Within r2SCAN, a Ga atom (with a share of the trapped electrons; neighbours O at 1.86, 1.91 and 1.92 Å; nearest metal Ga at 2.40 Å; 3.16 Å from the defect) at interstitial H (charge -1; as a hydroxyl; nearest metals Zn at 2.5 Å, Ga at 2.5 Å, Ga at 2.6 Å, Ga at 2.8 Å and Ga at 3.2 Å) in amorphous multicomponent oxide with In, Ga and Zn cations in a mole ratio of 2:3:1 (remark: a learned potential made the glass; metals trap two of the electrons, and in HSE06 such forms are almost never as stable as charge +1) is found to have a gain of s electrons in the atom's sphere (relative to the same atom without the defect) of 0.16.
Within HSE06 on r2SCAN+rVV10 geometries, wurtzite-type AlN with lutetium substituted on 41.7% of the cation sites (zero stress, single Al28Lu20N48 SQS, homogeneous polarization switching via the nonpolar h-BN-like phase) (remark: not checked against measurements) is found to have a switching barrier of 130.2 meV per formula unit.